Calculated properties

At the harmonic transition-state theory on RPBE//rev-vdW-DF2 level, the reaction MoO2Br2* → MoO2Br* + Br* on Mo(110) precovered with 6.2 O per nm² (1.12 nm² cell) (remark: the layer rearranges into a higher form than its reference, and a lower one may exist; it may split as it lands; may be too fast, as any rise to the separated fragments isn't counted) shows a log10 of the forward rate coefficient in s⁻¹ at 200 °C of 8.6, a log10 of the forward rate coefficient in s⁻¹ at 300 °C of 9.3 and a log10 of the forward rate coefficient in s⁻¹ at 400 °C of 9.7.
At the harmonic transition-state theory on optB88-vdW//rev-vdW-DF2 level, the elementary step cyclo[CH(O)CHCH2CH2CHCH]* → cyclo[CH(O)CHCH2CHCHCH]* + H* on the Rh(211) surface (remark: the same calculation in rev-vdW-DF2 missed its lab check on barriers) shows a log10 of the forward rate coefficient in s⁻¹ at 200 °C of 9.8, a log10 of the forward rate coefficient in s⁻¹ at 300 °C of 10.3, a log10 of the forward rate coefficient in s⁻¹ at 400 °C of 10.6 and a 300 °C reverse rate constant per site at unit coverages, log10(k/s⁻¹) of 4.8.
According to harmonic transition-state theory on optB88-vdW//rev-vdW-DF2, the H-transfer step from adsorbed CH3CHC to the Ru(0001) surface, CH3CHC* → CH2CHC* + H* (remark: the same calculation in rev-vdW-DF2 missed its lab check on barriers) has a log10 of the forward rate coefficient in s⁻¹ at 200 °C of 5.8, a log10 of the forward rate coefficient in s⁻¹ at 300 °C of 7.0, a log10 of the forward rate coefficient in s⁻¹ at 400 °C of 7.8 and a 300 °C reverse rate constant per site at unit coverages, log10(k/s⁻¹) of 6.2.
According to harmonic transition-state theory on rev-vdW-DF2, NH3* → NH2* + H* on Ir(111) precovered with 7.8 NH/nm² (surface cell area 1.03 nm²) (remark: this method missed its lab check on clean surfaces' barriers) has a log10 of the forward rate coefficient in s⁻¹ at 200 °C of 1.5, a log10 of the forward rate coefficient in s⁻¹ at 300 °C of 3.4, a log10 of the forward rate coefficient in s⁻¹ at 400 °C of 4.7, a 300 °C reverse rate constant per site at unit coverages, log10(k/s⁻¹) of 5.3 and a log10(sr) at 300 °C, with sr the reactive sticking coefficient without blocking by the layer of -7.6.